alpha-Bi$_2$Te$_3$, carbon dopant on a bismuth site / HSE (remark: spin-orbit coupling matters here, and is left out; a charge may not be stable; this method missed its lab check) / transition level ε(+3/+1) measured from the VBM 0.02 eV / transition level ε(+3/+1) measured down from the CBM 0.81 eV
L12 Ir$_3$Sc (space group No. 221) / PBEsol + Boltzmann transport (remark: the same calculation in r2SCAN missed its lab check; the mean free path is too short for Boltzmann transport to be reliable) / λ$_{mfp}$ at 295 K, from ρλ/ρ$_e$-ph 3.27 nm / current-weighted electron mean free path at 295 K 4.08 nm
gaseous Rh(CH3O)(cod), cod: 1,5-cyclooctadiene / ωB97X-D3(BJ) / net dipole moment 2.54 D
[CdF$_2$(H$_2$O)$_4$] species in an aqueous medium, distorted octahedral, S = 0 / ωB97M-V/SMD//B3LYP-D4 with no outer waters / WBI_min(Cd–F) 0.14 / largest Wiberg index of any bond between cadmium and fluorine 0.17 / lowest Cd–O(H2O) WBI 0.06 / Cd–H₂O Wiberg bond order (highest value) 0.09
surface reaction Mo(CO)6(ads) + O(ads) → Mo(CO)5(ads) + CO2(ads) on Mo(321) / RPBE//rev-vdW-DF2 (remark: this method puts whole depositions too far uphill) / reaction energy relative to isolated adsorbed species, without coadsorbate interactions 0.33 eV
α-PbO2-type TiO2 with 1 Be for Ti and 1 O vacancy in 16 formula units, lowest arrangement found, stress-free / GGA-PBEsol (remark: the same calculation in r2SCAN+rVV10 missed its lab check; the rutile cell is partly reconstructed; the rutile cell can't hold a distortion that may lower it; the α-PbO2-type cell is partly reconstructed; these methods wrongly put other TiO2 phases below rutile; the α-PbO2-type cell's phonons weren't tested) / energy relative to rutile 15.0 meV per formula unit
gaseous AlH2F⁻, doublet, anion of: fluorodihydridoaluminium / ωB97X-D3(BJ) / charge on the Al atom from Hirshfeld population analysis (HPA) -0.11 e / Hirshfeld atomic charge of each H -0.25 e / charge on the F atom from Hirshfeld population analysis (HPA) -0.40 e / Hirshfeld spin population on the Al atom 0.85 / per-atom H Hirshfeld spin population 0.06 / Hirshfeld spin population on the F atom 0.04
InGaZnO$_4$ in a low-density amorphous state at 5.53 g/cm³, O atom (bonded to 2 In and 1 Ga; to 1 In, 1 Ga and 1 Zn without the defect; 2.53 Å from the defect) at an O vacancy holding one H (charge +1; as H on metal; the missing O was bonded to 2 In and 1 Zn; nearest metals In at 1.9 Å, In at 2.0 Å, In at 3.2 Å, Zn at 3.4 Å and In at 3.4 Å) / r²SCAN (remark: such values missed their lab check; a learned potential made the glass; includes a lasting rearrangement of the glass) / nuclear quadrupole coupling constant C_Q of ¹⁷O 5.75 MHz / asymmetry parameter of the nuclear quadrupole interaction 0.35
the Al adatom on Al-terminated fluorite AuAl2(111), ideal cut, lowest-energy termination / r2SCAN + transition-state theory with r2SCAN vibrations (remark: this method missed its lab check on pure metals' adatoms; this ideal face wouldn't be stable in equilibrium) / lg D$_{defect}$ (D in cm²/s, 300 °C) -9.1
amorphous Si$_3$N$_4$ with NH$_2$ and NH surface densities of 4.3 and 4.3 nm⁻², respectively, C atom (in C6MoO6; bonded to O and Mo; 2.2 Å above the adsorbate-free surface's top heavy atom; one of 4 alike) of reacted Mo(CO)6 (turned into C6H2MoNO6 (with NH2 from the slab, on Si)), areal coverage of 0.86 per square nanometer / HSE06 ΔSCF on r2SCAN+rVV10 geometries (remark: its lab check passed, but had no case like this; one small patch, and a learned potential made the glass; the surface is metastable, as it has a lower form; other products may be lower) / C 1s BE (vs. E$_{vac}$ of the adsorbate-free surface, one-point calibration to experiment) 291.13 eV
SiMe2(NMe2)2 adsorbed on bare Ti(0001), coverage 0.84 per nm², intact / r2SCAN+rVV10 (remark: the slab's magnetism is unchecked; the slab's magnetism is probably much exaggerated; at best metastable, as a reacted form is lower in r2SCAN+rVV10) / shortest bond length between an N atom of the adsorbate and an Ti atom of the surface 2.38 Å / largest Si-N bond length change upon adsorption 0.074 Å / largest C-N bond length change upon adsorption 0.043 Å / largest Si-C bond length change upon adsorption -0.014 Å
gas-phase reaction RhCl(cod) + H2 → RhH(cod) + HCl, cod: 1,5-cyclooctadiene / ωB97M-V//PBE0-D3(BJ) (remark: not checked against measurements) / ΔH_298K for the reaction 123.6 kJ/mol / ΔG$_r$ at 298 K and 1 bar 116 kJ/mol / ΔG$_r$ at 500 K and 1 bar 110 kJ/mol / ΔG$_r$ at 700 K and 1 bar 105 kJ/mol
otherwise H-covered Si(001)-2×1, reaction Cl* + H* → HCl(g) (recombinative desorption) at the two atoms of one dimer (Si-Cl and C-H), 2.36 nm² cell / ωB97M-V//r2SCAN+rVV10 with a CCSD(T) cluster correction (remark: r2SCAN+rVV10 missed its lab check on barriers; a lower path may exist) / activation energy barrier (E$_a$) 3.16 eV / E$_b$,rev referenced to the adsorbed products 0.28 eV / energetic span δE, max(E$_j$ − E$_i$) with state j after state i, desorption included 3.16 eV
amorphous Ga-Zn-O with Ga:Zn = 1:1, Zn atom (neighbours O at 1.88, 1.99, 2.04 and 2.13 Å; nearest metal Zn at 2.75 Å; 5.11 Å from the defect) at an O vacancy (charge +1; the missing O was bonded to 2 Ga and 1 Zn; nearest metals Zn at 1.9 Å, Ga at 2.1 Å, Ga at 2.3 Å, Ga at 3.2 Å and Zn at 3.2 Å) / LAK on r2SCAN geometries (remark: not checked against measurements; a learned potential made the glass; it may ionize in a larger cell; the isotropic part lacks core polarization; this form is never the stable one in HSE06) / ⁶⁷Zn Fermi contact coupling constant 22.1 MHz / principal ⁶⁷Zn hyperfine coupling constant of smallest magnitude 21.1 MHz / intermediate-magnitude principal value of the ⁶⁷Zn hyperfine tensor 21.8 MHz / ⁶⁷Zn hyperfine coupling A$_{zz}$ (largest-magnitude principal value) 23.2 MHz
amorphous mixed oxide of indium, gallium and zinc in the atomic proportions 1:1:4, In atom (neighbours O at 2.08, 2.13, 2.13, 2.20 and 2.21 Å; nearest metal Zn at 3.03 Å; 3.76 Å from the defect) at interstitial H (charge 0; as H on metal; nearest metals Zn at 1.7 Å, Zn at 1.7 Å, Zn at 3.3 Å, Ga at 3.4 Å and In at 3.5 Å) / LAK on r2SCAN geometries (remark: a learned potential made the glass; the structure isn't a minimum in HSE06; this form is never the stable one in HSE06) / s-channel spin population in the atom's projector augmented-wave sphere -0.002 electrons / p-orbital spin population in the atom's PAW sphere -0.003 electrons / d-projected spin population within the atomic PAW sphere 0.001 electrons
Si/Ti-terminated (131) surface of C54-type TiSi$_2$ with an adsorbed NO layer (lattice constants a < b < c), in-plane cell area 1.11 nm² / optB88-vdW//rev-vdW-DF2 (remark: not checked against measurements; lies above a mixture of thinner and denser layers in rev-vdW-DF2) / average adsorption energy per adsorbate at a coverage of 4.5 nm⁻² (negative if bound) -3.11 eV
gaseous Mo(NtBu)Me2, name: (tert-butylimido)dimethylmolybdenum / PBE0-D3(BJ)//ωB97X-D3(BJ) (remark: the singlet is spin-contaminated, so the true gap may differ much) / singlet–triplet splitting ΔE$_{ST}$ (singlet minus triplet, no ZPE) 0.35 eV
cleavage of the Zr–O bond of Zr(OH)$_3$–OSi(OH)$_3$, a molecular model of zirconium silicate, by HF together with H$_3$O⁺ in water, 3 additional explicit water molecules, 1 M preassociated etchant, incoming ligand binds to the metal first / ωB97M-V/SMD//B3LYP-D4 (remark: this method missed its lab check; the change with temperature is unreliable; the metal has fewer neighbors than in many solids, so may react far more easily than its film; the metal may hold too few waters; ωB97M-V's barriers on metals are below measured ones; forms with a further bridge, which can be much lower, were left out) / Gibbs free energy of activation ΔG‡ at 80 °C for the greatest climb from the reactants or any previously reached minimum 67.2 kJ/mol / log10 of the pseudo-first-order Eyring rate constant per bond in s⁻¹ at 80 °C and 1 mol/L preassociated etchant 2.9
amorphous In-Zn-O with In:Zn = 1:2, Zn atom (bonded to 4 O; 3.95 Å from the defect) at an O vacancy (charge 0; the missing O was bonded to 3 In and 1 Zn; nearest metals In at 1.2 Å, Zn at 2.1 Å, In at 2.3 Å, In at 3.1 Å and In at 3.2 Å) / r²SCAN (remark: not checked against measurements; a learned potential made the glass; the structure isn't a minimum in HSE06; with the core hole its sign may differ) / initial-state contribution to the Zn 1s binding energy shift from the average over Zn atoms in the defect-free film 0.01 eV / Zn 1s BE shift (initial state only, same atom, defective minus pristine) 0.14 eV
intermediate of the gas-phase reaction MoOF4 + HOSiH2OSiH2OH → MoO(OSiH2OSiH2OH)F3 + HF, singlet, whose only reacting bonds are the old H-O and the new H-F, off the path; path: proton relay through the neighboring OH; second reactant: a molecular model of a pair of neighbouring silanols; surface modeled: silica / PW6B95-D3(BJ)//ωB97X-D3(BJ) (remark: not checked against measurements) / relative enthalpy at 298 K (vs. separated reactants) -86.8 kJ/mol
amorphous In-Zn-O with In:Zn = 1:3, 54 Zn atoms, quenched sample no. 1, free of defects / HSE06 on r2SCAN geometries (remark: such values missed their lab check; a learned potential made the glass) / absolute zinc-67 quadrupolar coupling C_Q averaged over all zinc atoms 21.3 MHz / average absolute nuclear quadrupole coupling constant (C_Q) of ⁶⁷Zn for the 48 sites with 4-fold oxygen coordination 21.4 MHz / average absolute nuclear quadrupole coupling constant (C_Q) of ⁶⁷Zn for the 5 sites with 5-fold oxygen coordination 13.6 MHz
alpha-Al$_2$O$_3$ (space group No. 167), vacant aluminum site, charge +3, spin 2, about C1 symmetry, nucleus: O with 1 O at 1.49 Å and 2 Al at 2.08 to 2.15 Å, 2.67 Å from the atom with the most spin / HSE (remark: a lower, rearranged state exists; the state is in doubt; the ground state is unsure) / smallest-magnitude principal value of the ¹⁷O hyperfine tensor -1.53 MHz / intermediate-magnitude principal value of the ¹⁷O hyperfine tensor -5.30 MHz / principal component of A(¹⁷O) with the largest absolute value -8.27 MHz / core spin-polarisation contribution to A$_{iso}$(¹⁷O) 2.89 MHz
gas-phase reaction [ZnPh2]2 → 2 ZnPh2 / ωB97M(2)//PBE0-D3(BJ) (remark: not checked against measurements; the dimer is a loose pair) / ΔH$_{diss}$(298 K) 60.2 kJ/mol
SiO$_2$ film on the Si(001) substrate in model 2, Si atom (bonded to 1 H at 1.49 Å and 3 Si at 2.36 to 2.39 Å; bonded to the added H; 2.5 Å into the Si from the interface) at a regular Si-Si bond with added 2 H (charge 0; 1.3 Å into the Si from the interface) in a stack / PBEsol ΔSCF on HSE06 geometries (remark: atoms' shifts narrowly missed their lab check; one small model of the interface; atoms move off their sites; the named bond stays whole, and another breaks; the frozen core made Si's shifts 12% too large in test molecules) / defect-induced shift in the Si 2p binding energy of the same atom 0.06 eV / Si 2p initial-state shift referenced to the same atom without the defect -0.12 eV / Si 2p ΔBE, final-state part (with defect minus without, same atom) 0.18 eV
gas-phase dissociative ionization e⁻ + SiBr(OMe)2 → Si(OMe)2⁺ + Br + 2 e⁻ / B2GP-PLYP-D3(BJ)//ωB97X-D3(BJ) (remark: not checked against measurements) / minimum energy thermochemically required for the reaction at 0 K 10.49 eV
P42/nmc tetragonal ZrO$_2$, Sr on 3.12% of cation sites, compensating O vacancies on 1.56% of O sites, zero stress, one Zr$_{31}$SrO$_{63}$ special quasirandom structure (SQS) / r²SCAN (remark: the same calculation in r2SCAN+rVV10 missed its lab check) / relative energy with respect to the ferroelectric Pca2_1 phase 22.3 meV per formula unit
monoclinic HfO2 (space group P21/c), La on Hf's site, net spin 1 μB at charge 0 and 0 μB at charge -1 / HISS / ΔQ (0/-1) 3.62 amu^½ Å / peak atomic displacement for the 0/-1 charge-state pair 0.26 Å
Cl loss from WCl$_2$Br$_3$⁺ to give WClBr$_3$⁺ in the gas phase / ωB97M-V//ωB97X-D3(BJ) (remark: not checked against measurements; far from the other functionals) / fragmentation energy at 0 K 2.03 eV
breaking of the In-N bond in a cluster model of InN, In(OH)$_2$(H$_2$O)-NH$_2$, on reaction with HF in the aqueous phase, with 3 extra explicit water molecules and 1 M etchant, route where the new group first attaches to the metal / ωB97M-V/SMD//B3LYP-D4 (remark: this method missed its lab check; the metal has fewer neighbors than in many solids, so may react far more easily than its film; the metal may hold too few waters; ωB97M-V's barriers on metals are below measured ones) / Gibbs free energy of activation ΔG‡ at 25 °C for the greatest climb from the reactants or any previously reached minimum 49.7 kJ/mol / log10 of the per-bond transition state theory rate in s⁻¹ at 25 °C in 1 M etchant 4.1
the gas-phase dissociative ionization e⁻ + SnH2Ph → SnHPh⁺ + H + 2 e⁻ / CCSD(T)//ωB97X-D3(BJ) (remark: not checked against measurements) / minimum energy thermochemically required for the reaction at 0 K 9.83 eV
two-atom system of uncharged N and La in free space, lowest potential curve found, separated-atom asymptote set to zero / scalar-relativistic PBE0 (remark: not checked against measurements) / interaction potential at an internuclear distance of 1.1 Å 30.91 eV / interaction potential at an internuclear distance of 1.2 Å 14.60 eV / interaction potential at an internuclear distance of 1.3 Å 4.943 eV / interaction potential at an internuclear distance of 1.4 Å -0.639 eV / interaction potential at an internuclear distance of 1.5 Å -3.742 eV
CH$_2$OH adsorbed on the Al-terminated Al$_3$Ti(110) surface / RPBE//rev-vdW-DF2 (remark: the same calculation in rev-vdW-DF2 missed its lab check) / formation energy E$_f$ with respect to gaseous CH$_4$, H$_2$O and H$_2$ 1.57 eV